Computed values

Q: What does DFT-HSE06 give for a (1 0 0)-oriented surface of SrCuPtGe2 in No. 119 (12.9 Å film)?
A: The theoretical VBM–CBM gap is 0.00 eV.

Task: estimate the DFT-HSE06 result for a (1 0 0)-oriented surface of In4GaP5 in No. 82 (13.7 Å film).
Answer: theoretical VBM–CBM gap 1.68 eV
When bulk Ga0.2In0.8P (alloy, F-43m) is measured, the band gap is 1.54 eV (single crystal, 300 K, direct, absorption).

Q: What does DFT-r2SCAN give for a (1 1 0)-oriented surface of Zr2Ti2VN5 in No. 107 (4.4 Å film)?
A: The theoretical VBM–CBM gap is 0.00 eV.

Q: What does DFT-r2SCAN give for a (0 0 1)-oriented surface of Ir5Rh4 in No. 71 (17.1 Å film)?
A: The theoretical VBM–CBM gap is 0.00 eV.

Q: What does optPBE-vdW give for a (1 0 0)-oriented surface of YNbSi in No. 139 (7.9 Å film)?
A: The theoretical VBM–CBM gap is 0.00 eV.

Q: What does DFT-PBEsol give for a (110) thin film of YPd2Sn (about 7 Å thick)?
A: The theoretical VBM–CBM gap is 0.00 eV.

Task: estimate the HSEsol result for GaAlSe3 in No. 12.
Answer: theoretical VBM–CBM gap 2.13 eV

Task: estimate the HSE12s result for a (1 1 0)-oriented surface of Pt5Cu in No. 12 (10.7 Å film).
Answer: theoretical VBM–CBM gap 0.00 eV

Task: estimate the DFT-HSE06 result for Ti5Sb3 in I4/mcm.
Answer: theoretical VBM–CBM gap 0.00 eV

Q: What does N12-SX give for RbAlS2 in Ama2?
A: The theoretical VBM–CBM gap is 4.34 eV.

Q: What does DFT-r2SCAN give for a (10-10) thin film of Mg3Ir2PdIn3 (about 13 Å thick (on the ordered crystal's own axes), with Al for the outermost In)?
A: The theoretical VBM–CBM gap is 0.00 eV.

Task: estimate the DFT-PBEsol result for a (11-20)-oriented surface of KBiSeTe in No. 160 (8.7 Å film).
Answer: theoretical VBM–CBM gap 1.49 eV

Q: What does rVV10 give for Mo2Re2S5Te2Se in No. 6?
A: The theoretical VBM–CBM gap is 0.00 eV.

Q: What does DFT-PBEsol give for Ni7Ru in No. 187?
A: The theoretical VBM–CBM gap is 0.00 eV.

Q: What does HSE12s give for a (1 1 0)-oriented surface of AgHS in No. 40 (10.8 Å film)?
A: The theoretical VBM–CBM gap is 2.67 eV.

Q: What does SOGGA give for a two-dimensional crystal of PbZnSeTe in No. 156 (1 layer)?
A: The theoretical VBM–CBM gap is 1.29 eV.